Calculated properties

AsNb [I41md], free-standing (112) slab, 0.45 nm thick,, 4 atomic planes, top and bottom surfaces differ, upper one terminated by Nb by r2SCAN meta-GGA -> smeared DOS at EF (Fermi level inside the gap) 0.0155 states/(eV atom)
zinc-blende InP [F-43m], Ga on In's site, neutral, 1e20 defects/cm³ by HSE06 (partly with r²SCAN force constants) + T-matrix and Boltzmann transport (remark: the same calculation in r2SCAN missed its lab check) -> avg. phonon-defect relaxation rate 1/τ_def (f = 0.5 THz) 0.011 ns⁻¹, avg. phonon-defect relaxation rate 1/τ_def (f = 1 THz) 0.26 ns⁻¹, avg. phonon-defect relaxation rate 1/τ_def (f = 1.5 THz) 2.5 ns⁻¹, avg. phonon-defect relaxation rate 1/τ_def (f = 2 THz) 15 ns⁻¹, avg. phonon-defect relaxation rate 1/τ_def (f = 3 THz) 58 ns⁻¹
intermediate species in the vapor-phase ligand exchange of Ti(CH3)Cl3 with Al(CH3)3 producing Ti(CH3)2Cl2 and Al(CH3)2Cl, total spin 0, having both the existing and the new bonds by ωB97X-D3(BJ) -> S − ΣS(free reactants) at 298 K, 1 bar -191.4 J/(mol K), Ti···Al separation in the additional bonding contact between the reactants 2.65 Å, Ti-Al Mayer bond order (extra bond between the reactants) 0.22, Ti···C separation in the additional bonding contact between the reactants 2.56 Å, Ti-C Mayer bond order (extra bond between the reactants) 0.38, q_Hirshfeld (first reactant fragment) -0.11 e
decomposition of adsorbed Al(acac)I2 to adsorbed Al(acac)I plus one I adatom on the Al/Rh termination of RhAl(110), acac: acetylacetonate by harmonic transition-state theory on optB88-vdW//rev-vdW-DF2 (remark: the same calculation in rev-vdW-DF2 missed its lab check on barriers; the barrier may be too low, as DFT didn't follow the whole path) -> log₁₀ of the surface reaction probability per collision from the gas phase at 300 °C 0.0
N_O in amorphous In-Ga-Zn-O (In:Ga:Zn = 5:1:6), on O site, pre-defect bond distances to Ga/Zn/In = 1.82/1.85/2.06 Å by HISS (remark: a learned potential made the glass; not checked against measurements, and a related check on crystals missed; a single hole may be bound too weakly; one site in one model) -> correlation energy U including structural relaxation -0.01 eV
Mo_2 cluster supported on a MoTe2 monolayer, putative global minimum, unreacted with the surface by rev-vdW-DF2 (remark: the same calculation in r2SCAN+rVV10 missed its lab check; an atom lies within the surface; includes the cost of raising sunken adatoms to the surface; rests on an intact structure that is metastable against reacting with the surface) -> cluster binding energy per atom vs. separated adatoms on the surface (positive = bound) -1.05 eV, reaction energy for cluster(N) → cluster(N−1) + isolated adatom, all adsorbed -2.11 eV
OH⁻-induced splitting of Sn(OH)3-OSn(OH)3 (SnO2 model cluster) at its Sn–O bond under aqueous conditions, 1 M etchant, +6 explicit H2O, hydrolytic cleavage by ωB97M-V/SMD//B3LYP-D4 (remark: this method missed its lab check; includes the metal's uptake of water; the metal may hold too few waters; forms with a further bridge, which can be much lower, were left out) -> ΔG of the reactant complex vs. separated reactants (25 °C) -166.4 kJ/mol, Gibbs free energy of the product complex relative to the separated reactants at 25 °C -129.6 kJ/mol
adsorbate-free Cu (111) facet, S atom (bonded to H and C, and to Cu of the surface) of intact adsorbed PhSH, adsorbate coverage of 1.14 per nm² by PBEsol ΔSCF on r²SCAN+rVV10 geometries (remark: not checked against measurements) -> core-level S 2p3/2 binding-energy shift (relative to S bonded to H and C in gaseous PhSH, after adding the adsorbate-free surface's work function) -0.62 eV
amorphous form of In2O3, 19 O atoms (those within 4 Å of the defect) at an O vacancy holding one H (charge -1; as H on metal; the missing O was bonded to 3 In; nearest metals In at 1.8 Å, In at 1.9 Å, In at 2.2 Å, In at 3.5 Å and In at 3.5 Å) by r2SCAN meta-GGA (remark: not checked against measurements; a learned potential made the glass; it may ionize in a larger cell; metals trap two of the electrons, and in HSE06 such forms are almost never as stable as charge +1; without the cell's charged background, about 0.2 eV higher per unit of positive charge) -> mean initial-state O 1s core-level shift (CLS) in binding energy vs. the same atoms without the defect 0.00 eV
amorphous HfO2 with 6.7 OH per nm², reaction O-H* + Hf(OtBu)4 → O-Hf(OtBu)3* + tBuOH (Hf(OtBu)4 = tetrakis(tert-butoxo)hafnium) at a full inhibitor layer of acetic acid (bound by AcOH + OH* → C2H3O2* + H2O; 6.7 per nm²), less one molecule per cell,, 1.19 nm² cell, gas at 10 Pa by transition-state theory on rev-vdW-DF2//r²SCAN+rVV10 (remark: not checked against measurements; a higher saddle may lie on the way; a surface atom is drawn up, over an unknown barrier; an unconfirmed saddle; crowded by its periodic images; one patch of a glass that a learned potential made; with estimated vibrations) -> Arrhenius activation energy referenced to the adsorbed state at 250 °C 1.38 eV, log10 of the forward rate constant from the adsorbed state (s⁻¹) at 250 °C -0.2
bare RuAl (110) substrate, surface Ru atom (bonded to 6 Al and 4 Ru, and to 2 C of the adsorbate; 0.1 Å above the adsorbate-free surface's top heavy atom) beside intact adsorbed acetylacetone (enol), adsorbate coverage of 1.00 per nm² by PBEsol ΔSCF on r²SCAN+rVV10 geometries (remark: its lab check passed, but had no case like this) -> XPS chemical shift of Ru 3d5/2 from the substrate component 0.20 eV
low-density amorphous InGaZnO4 (5.24 g/cm³), O atom (neighbours Ga at 1.88 Å (which has 3 O), Ga at 1.88 Å (4 O), Zn at 2.08 Å (4 O), Zn at 2.34 Å (4 O); 2.84 Å from the defect) at an O vacancy holding one H (charge +1; as H on metal; the missing O was bonded to 1 In, 1 Ga and 1 Zn; nearest metals Ga at 1.5 Å, Zn at 2.4 Å, In at 3.3 Å, Zn at 3.4 Å and Zn at 3.4 Å) by LAK ΔSCF on r²SCAN geometries (remark: not checked against measurements; a learned potential made the glass; without the cell's charged background, about 0.2 eV higher per unit of positive charge) -> O 1s core-level binding energy shift relative to the O average in the defect-free film 0.69 eV
gaseous TeBr4, name: tellurium tetrabromide by ωB97M-V//ωB97X-D3(BJ) -> ΔE for cation relaxation from the neutral equilibrium structure -0.33 eV, ΔE_relax (anion, neutral geometry → anion geometry) -1.43 eV
substitutional hydrogen on an oxygen site, H_O, in amorphous indium gallium zinc oxide (In:Ga:Zn = 1:3:6), n-type limit (EF at the CBM), references ½O2 and ½H2 by DD-PBE0 (remark: a learned potential made the glass; not checked against measurements) -> σ(E_f) over sites, q = +1 0.36 eV
amorphous multicomponent oxide with In, Ga and Zn cations in a mole ratio of 3:1:2, O atom (bonded to 3 In and 1 Zn; 3.01 Å from the defect) at an O vacancy holding two H (charge +2; as one H on metal and a hydroxyl; the missing O was bonded to 2 In and 1 Ga; nearest metals In at 2.1 Å, In at 2.4 Å, Ga at 2.4 Å, Ga at 3.2 Å and Zn at 3.5 Å) by LAK on r²SCAN geometries (remark: such values missed their lab check; a learned potential made the glass) -> C_Q (e²qQ/h) of ¹⁷O -2.41 MHz
fluorinated (10-10)-oriented wurtzite ZnO, fluorine areal density 11.9×10¹⁴ cm⁻², ligand transfer F* + GaCl3 → Cl* + GaFCl2, which hands Cl to a top Zn atom (originally bonded to 4 F and 1 O), 1.34 nm^2 surface supercell by ωB97M-V//r²SCAN+rVV10 (remark: r2SCAN+rVV10 missed its lab check on barriers; a higher saddle may lie on the way; a lower path may exist; a surface atom is also pulled from its site; other bonds change too; the barrier may be largely the molecule's release from another site; the product has a lower form; the surface is metastable, as it has a lower form) -> maximum energy climb along the path through desorption, from any state to a later one 2.51 eV